When C$_6$H$_4$FNO$_2$ (space group P1, triclinic) (at a pressure of 2 GPa) is calculated with PBE0, the calculated energy band gap is 4.7 eV.
We ran DFT-r2SCAN on CuAg$_5$ (space group Cmmm, orthorhombic) (under biaxial strain of -1.5% in the (001) plane) and found that its calculated energy band gap is 0.0 eV.